SrNiRhAs₂ [P4/nmm, #129] | r2SCAN | formation enthalpy -0.80 eV atom⁻¹
SrAuGa [P-6m2] | r2SCAN | formation enthalpy -0.71 eV atom⁻¹
Tl₂GeTeO₆ [R3, #146] | r²SCAN+rVV10 | formation enthalpy -1.33 eV atom⁻¹
Y₈PtP₃Se₄ [R-3m, #166] | r2SCAN | formation enthalpy -1.92 eV atom⁻¹
PbCo₂(AsO₄)₂ [R-3, #148] | r²SCAN+U | formation enthalpy -1.46 eV atom⁻¹
La₂PdI₂ [R-3m, #166] | r²SCAN+rVV10 | formation enthalpy -1.28 eV atom⁻¹
Pr₂(CN₂)₃ [C2/m, #12] | r2SCAN | formation enthalpy -0.87 eV atom⁻¹
Y₆AlTe₅ [C2/m, #12] | r²SCAN+rVV10 | formation enthalpy -1.41 eV atom⁻¹
Y₃In₅S₁₂ [P2₁/m, #11] | r2SCAN | formation enthalpy -1.37 eV atom⁻¹
Ra2MnZn2As2O2 [I4/mmm] | r2SCAN | formation enthalpy -1.46 eV atom⁻¹
Rb₂GaNpCl₆ [P-1, #2] | r²SCAN+rVV10 | formation enthalpy -2.06 eV atom⁻¹
Hf₄Ni₃Pt [Pmm2, #25] | r2SCAN | formation enthalpy -0.66 eV atom⁻¹
Fe2RhI8 [Cm] | r²SCAN+U+rVV10 | formation enthalpy -0.26 eV atom⁻¹
C₄H₁₄Br₄N₂Sn [P2₁/c, #14] | r²SCAN+rVV10 | formation enthalpy -0.36 eV atom⁻¹
SrPd₄BiAs₂ [P4/mmm, #123] | r2SCAN | formation enthalpy -0.57 eV atom⁻¹
Na₃AgBr₄ [Pm-3m, #221] | r²SCAN+rVV10 | formation enthalpy -1.45 eV atom⁻¹
Tl₂GaPaCl₈ [P2/m, #10] | r²SCAN+rVV10 | formation enthalpy -1.57 eV atom⁻¹
CoTi4Te4 [Ibam] | r²SCAN+rVV10 | formation enthalpy -0.72 eV atom⁻¹
Ti₂Mn₃Co [R-3m, #166] | r2SCAN | formation enthalpy -0.19 eV atom⁻¹
Ti₃CuZn₁₂ [P4/mmm, #123] | r2SCAN | formation enthalpy -0.18 eV atom⁻¹
CaCd2TeO6 [P21/c] | r2SCAN | formation enthalpy -1.75 eV atom⁻¹
Mn3I7Br [P3m1] | r²SCAN+U+rVV10 | formation enthalpy -0.65 eV atom⁻¹
Y₂Ag₁₅Zn₂ [R-3m, #166] | r2SCAN | formation enthalpy -0.04 eV atom⁻¹
Rh₄Zn₃Si [R-3m, #166] | r2SCAN | formation enthalpy -0.66 eV atom⁻¹
Ba₂TiO₃(TeO₃) [R3, #146] | r2SCAN | formation enthalpy -2.65 eV atom⁻¹
Fr₂KH₃ [Immm, #71] | r²SCAN+rVV10 | formation enthalpy -0.23 eV atom⁻¹
ScRh₂PtB [P4/mmm, #123] | r2SCAN | formation enthalpy -0.85 eV atom⁻¹
Ca3Ag6Ga5 [Pmmn] | r2SCAN | formation enthalpy -0.32 eV atom⁻¹
CrFeAl [I4mm, #107] | r2SCAN | formation enthalpy -0.01 eV atom⁻¹
CaRhPt [Imma, #74] | r2SCAN | formation enthalpy -0.79 eV atom⁻¹
AgIn₄GaSe₈ [P-42m, #111] | r²SCAN+rVV10 | formation enthalpy -0.62 eV atom⁻¹
Ba₂GaBiSb [Pmmn, #59] | r²SCAN+rVV10 | formation enthalpy -0.93 eV atom⁻¹